compound  system  theory  remark  final-state term of ΔE_B(Al 2p3/2) relative to the substrate peak [eV]
NH2/NH3-terminated AlN(0001) (3:1, one adsorbate on each top Al atom)  Al atom (bonded to O and 2 C, and to N of the surface) of intact adsorbed AlMe2(OiPr), coverage 1.00 per nm²  r²SCAN ΔSCF on r²SCAN+rVV10 geometries  its lab check passed, but had no case like this; the slab has an unscreened polarization field  0.51